When In on Hf's site in HfO2 (Pca21) is calculated with HSE06 hybrid DFT (remark: some electrons of In_Hf(-3) may be the host's own; the host may rearrange around In_Hf(-3)), the metastable transition level ε(2−/3−) measured from the VBM is 5.25 eV and the metastable transition level ε(2−/3−) measured down from the CBM is 0.83 eV.